Simulation summary

Cr5Si3 [I4/mcm] by revTPSS (remark: in its own antiferromagnetic order) => magnetization M 0.00 μB/atom
KEuGeS₄ [P2₁, monoclinic] by LDA (remark: in its own antiferromagnetic order) => magnetization M 0.00 μB/atom
perovskite MgNi₃C by r2SCAN+D4 => magnetization M 0.11 μB/atom
GdRh₂Si₂ (gadolinium rhodium silicide) [I4/mmm, tetragonal] by r2SCAN+D4 (remark: in its own antiferromagnetic order) => magnetization M 0.00 μB/atom